At the HSEsol level, Li2CdGeSe4 (I-42m) shows an energy of formation of -0.86 eV per atom. At the r2SCAN+rVV10 level, K3AlBi2 (Ibam) shows an energy of formation of -0.45 eV per atom.